When InGaZnO4 (R3m) with B on 11.1% of the Ga sites (1.4×10²¹ cm⁻³) (crystal with Ga and Zn in separate layers, periodic array of neutral dopants, at the undoped r2SCAN lattice, site symmetry m, no spin-orbit coupling) is calculated with TASK on r2SCAN geometries (remark: not checked against measurements), the calculated host bandgap before doping is 2.672 eV.